First-principles data

scandium titanium antimonide (Sc4TiSb5) (I4/mmm), (110) surface plane, slab thickness = 11.5 Å | PET-OMat-S (machine-learned potential) | specific surface energy 0.47 J m-2